Calculated properties

With r2SCAN+rVV10, we obtain for the (010) face of Pb$_{3}$SSe$_{2}$ (Immm, #71) (12.1 Å film) (remark: doubtful: it includes the strain energy of another functional's geometry) a surface energy of 0.3 J/m2.
Calculations on the (11$\bar{2}$0) face of CdPbSSe (R3m, #160) (4.2 Å film) with PBEsol yield a surface energy of 0.3 J/m2.
With PBE, we obtain for the (11$\bar{2}$0) face of δ-tungsten mononitride (5.7 Å film) a surface energy of 1.7 J/m2.
Calculations on the (111) surface of Ba2Si (Fm-3m) (9.3 Å film) with r2SCAN yield a surface energy of 0.3 J/m2.
With PBE, we obtain for the (11-20) surface of CaHfO2F2 (R3m) (7.4 Å film) (remark: doubtful: it includes the strain energy of another functional's geometry) a surface energy of 0.7 J/m2.
With LDA, we obtain for the (100) surface of stishovite (SiO2) (P42/mnm) (6.3 Å film) (remark: doubtful: it includes the strain energy of another functional's geometry) a surface energy of 1.6 J/m2. Experimentally, SiO2 (phase not stated) has a mean surface energy of 0.2577 J/m² (powder, filler surface in air, sum of dispersion and polar components, gravimetric wetting measurement).
With revTPSS, we obtain for the (010) surface of Ga2AlAs3 (Imm2) (18.3 Å film) (remark: doubtful: it includes the strain energy of another functional's geometry) a surface energy of 0.6 J/m2.
Calculations on the (11$\bar{2}$0) face of ordered In$_{0.5}$Al$_{0.5}$Bi (R$\bar{3}$m, #166) (6.4 Å film) with LDA (remark: doubtful: it includes the strain energy of another functional's geometry) yield a surface energy of 0.6 J/m2.
Calculations on the (10-10) surface of Mn3FeTe4 (P-3m1) (7.1 Å film) with optB88-vdW (remark: doubtful: it includes the strain energy of another functional's geometry) yield a surface energy of 0.6 J/m2.
With SevenNet-0 (machine-learned potential), we obtain for the (11-20) surface of V2CAs (P63/mmc) (7.7 Å film) a surface energy of 2.0 J/m2.
With r2SCAN, we obtain for the (001) face of AlGaS$_{3}$ (C2/m, #12) (6.8 Å film) a surface energy of 0.7 J/m2.
With PBEsol, we obtain for the (10$\bar{1}$0) face of CaGa$_{2}$ (P6$_{3}$/mmc, #194) (15.3 Å film) a surface energy of 1.5 J/m2.
With MACE-MPA-0 (machine-learned potential), we obtain for the (11$\bar{2}$0) face of CSnTeZn (R3m, #160) (7.6 Å film) a surface energy of 0.3 J/m2.
With PBE, we obtain for the (11$\bar{2}$0) face of CuPt-ordered GaAs$_{0.5}$Sb$_{0.5}$ (6.3 Å film) a surface energy of 0.5 J/m2.
Calculations on the (010) face of AgCuS$_{2}$ (P2$_{1}$/c, #14) (9.3 Å film) with PBE yield a surface energy of 0.8 J/m2.
With SevenNet-l3i5 (machine-learned potential), we obtain for the (100) face of TiW (Cmmm, #65) (6.3 Å film) a surface energy of 2.9 J/m2.
Calculations on the (010) face of Ca$_{2}$GaSn (Amm2, #38) (6.8 Å film) with PBEsol yield a surface energy of 0.9 J/m2.
With r2SCAN, we obtain for the (11$\bar{2}$0) face of wurtzite gallium arsenide (P6$_{3}$mc, #186) (8.1 Å film) a surface energy of 0.6 J/m2. Experimentally, GaAs (zinc-blende, F-43m) has a surface energy of 0.86 J/m² ((110) face).
With PW91, we obtain for the (010) face of Mo$_{5}$Ta (Cmmm, #65) (20.2 Å film) (remark: doubtful: it includes the strain energy of another functional's geometry) a surface energy of 2.9 J/m2.
With SevenNet-l3i5 (machine-learned potential), we obtain for the (001) face of AgO$_{4}$Sr$_{2}$ (I4/mmm, #139) (18.7 Å film) a surface energy of 0.6 J/m2.
Calculations on the (11$\bar{2}$0) face of ordered In$_{0.5}$Al$_{0.5}$Sb (R3m, #160) (9.1 Å film) with PBE+D3 (remark: doubtful: it includes the strain energy of another functional's geometry) yield a surface energy of 0.6 J/m2.
Calculations on the (11$\bar{2}$0) face of CoPd (P$\bar{6}$m2, #187) (9.3 Å film) with PBEsol yield a surface energy of 2.1 J/m2.
Calculations on the (010) face of ordered Rb$_{0.4}$K$_{0.6}$Cl (C2/m, #12) (5.3 Å film) with PBEsol yield a surface energy of 0.2 J/m2.
Calculations on the (001) face of ullmannite (nickel antimony sulfide) (11.9 Å film) with MACE-MPA-0 (machine-learned potential) yield a surface energy of 0.5 J/m2.